According to r2SCAN+rVV10 with HSE06 band edges, Fm-3m MgO(100) on P-4m2 InGaAs2(001) [zincblende (100)] has a valence offset (film less substrate) of -3.21 eV and a conduction offset (film less substrate) of 2.93 eV.
According to r2SCAN+rVV10, a hexagonal NiAs(10-10)/cubic Nb3Pt(110) junction has a work of separation of 3.60 J/m², a shortest distance across of 2.56 Å and a contact potential of 0.991 eV.
According to r2SCAN, TaAl2 [I41/amd] has a density of 8.16 g/cm³, an energy above competing phases of 87 meV/atom, a cohesive energy of 5.32 eV/atom and a states at Fermi level of 0.31 per eV per atom.
At the r2SCAN+rVV10 level, a hexagonal C(0001)/rhombohedral RbLaO2(0001) junction shows a shortest distance across of 3.52 Å and an interface dipole of 2.64 eV.
According to r2SCAN+rVV10 with HSE06 band edges, the cubic MgPd(110)/α-B6O(10-11) contact (remark: this method failed a lab check: a barrier's change between two metals on one substrate) has an electron barrier of 1.46 eV and a hole barrier of 1.34 eV.
According to r2SCAN, CaGa4O7 [C2/c] has a bulk modulus of 114 GPa.
At the r2SCAN+rVV10 level, Au(001) on La2SiO5(100) (X1 oxyorthosilicate structure) (remark: this method failed a lab check: a work of adhesion's change between two substrates) shows a work of separation of 0.830 J/m², a work of adhesion (at most twice the metal's surface energy) of 0.828 J/m² and a contact angle of 114 degrees.
At the r2SCAN level, ZrSi2 [Cmcm] shows a calculated band gap of 0.00 eV. Experimentally, ZrSi2 (Cmcm) has a band gap of 0 eV (metallic, no gap).
At the r2SCAN+rVV10 with HSE06 band edges level, cubic PbTiO3(100)/orthorhombic PtGeSe(010) shows a valence offset (film less substrate) of -0.486 eV and a conduction offset (film less substrate) of 1.32 eV.
At the r2SCAN+rVV10 level, a cubic Laves phase YRh2(110)/cubic CdTe(110) junction shows a shortest distance across of 2.61 Å and an interface dipole of -0.238 eV.
At the r2SCAN+rVV10 level, a tetragonal PbTiO3(100)/cubic CdTe(110) junction shows a work of separation of 0.339 J/m², a shortest distance across of 2.29 Å and an interface dipole of -0.605 eV.
At the r2SCAN+rVV10 level, Cu(111) in contact with LiYF4(101) shows a spacing of 2.15 Å.
According to r2SCAN+rVV10 with HSE06 band edges, tetragonal AlInAs2(100) [zincblende (110)]/orthorhombic Sb2Se3(100) has a valence offset (film less substrate) of 0.241 eV and a conduction offset (film less substrate) of 0.298 eV.
According to r2SCAN+rVV10, a tetragonal Cu2ZnGeSe4(001)/hexagonal InN(10-10) junction has a work of separation of 1.15 J/m², a shortest distance across of 1.89 Å and an interface dipole of 0.0412 eV.
At the r2SCAN+rVV10 level, a trigonal ZrTe2(0001)/cubic Mg3P2(110) junction (remark: this method failed a lab check: work of separation) shows a work of separation of 0.376 J/m².
At the r2SCAN+rVV10 level, the (100) wurtzite-derived Zn2PN3 surface shows a surface energy of 1.63 J/m².